Calculated properties

| crystal | symmetry | system | lab value | method | result |
|---|---|---|---|---|---|
| RbTl4F5 | I-4 | - | - | PBE0 | computed electronic band gap 4.16 eV |
| cubic PdLi2Sb | #216 | - | - | r2SCAN | net magnetization 0.00 μB per atom |
| cubic ReVSr2O6 | #225 | transition: Néel | - | PBE force theorem | θCW (magnetic force theorem) 173 K |
| orthorhombic BiCaO2Cl | #63 | - | - | G₀W₀@r2SCAN (with r2SCAN's spin-orbit coupling added) | smallest direct bandgap in single-shot GW (G₀W₀) with spin–orbit effects 5.17 eV; computed direct QP gap minus fundamental QP gap (G_0W_0, SOC included) 0.05 eV |
| Ni2ZnGa | Fm-3m | no spin | - | r2SCAN | mass per unit volume 8.94 g/cm3; energy of cohesion 3.74 eV per atom; DOS at the Fermi level 0.50 per eV per atom |
| Ni3O4 | C2/m | - | - | r2SCAN+U | mass per unit volume 5.83 g/cm3; DOS at the Fermi level 0.09 per eV per atom |
| monoclinic AlBeU | #12 | non-spin-polarized | - | r2SCAN | mass per unit volume 9.42 g/cm3; energy of cohesion 4.27 eV per atom; DOS at the Fermi level 1.131 per eV per atom |
| Ba2Ni3 | P-3m1 | - | - | PBE | mass per unit volume 5.29 g/cm3; energy above the convex hull of competing phases -73 meV per atom; energy of cohesion 3.68 eV per atom; DOS at the Fermi level 0.92 per eV per atom |
| monazite-type CaSeO4 | - | - | CaSeO4 (tetragonal, I41/a): density = 3.93 g/cm³ | r2SCAN | mass per unit volume 3.87 g/cm3; energy above the convex hull of competing phases 8 meV per atom; energy of cohesion 4.47 eV per atom |
| orthorhombic MnNbAs | #62 | - | - | PBE | shear modulus μ 82 GPa; Young's modulus (Y) 211 GPa |
| rhombohedral Cs2GeTe3O12 | #166 | - | - | r2SCAN | computed smallest valence-to-conduction band separation at the same k-point 1.61 eV |
| rhombohedral Ge2Si7Cl | #166 | start: r²SCAN | - | G₀W₀@r2SCAN | smallest direct quasiparticle gap from G0W0 on top of r2SCAN 2.12 eV; energy of the minimum direct gap above Eg in r²SCAN-based G₀W₀ 0.73 eV |